Calculated properties

antimony telluride in P-3m1 by rev-vdW-DF2 => calculated smallest direct gap 0.204 eV
ordered Mg0.625Cd0.125Zn0.25O in P4/mmm, pressure: 2.5 GPa by GW (G0W0 from r2SCAN) => calculated smallest direct gap 4.927 eV
O6 Pb3 Sn1 in R-3 by WC => calculated smallest direct gap 1.451 eV
Ba3 Nb2 O9 Sr1 in P-3m1 by AM05 => calculated smallest direct gap 3.078 eV
ordered Mg0.2Cd0.4Zn0.4Te in I-4m2 by HISS => calculated smallest direct gap 2.430 eV, hole mass (harmonic mean over directions) 0.307 m_e
PbGe2Br6 in C2/m by DD-RSH-CAM => calculated smallest direct gap 3.574 eV
ordered InSb0.25P0.75 in Cm by HSE12s => calculated smallest direct gap 0.466 eV
ordered Sr0.5Ca0.5F2 in Cmmm by ωB97X => calculated smallest direct gap 13.30 eV